Within r2SCAN meta-GGA, Cr2PdPt6 (C2/m) is found to have a DOS at E_F with SOC of 1.11 per eV per atom.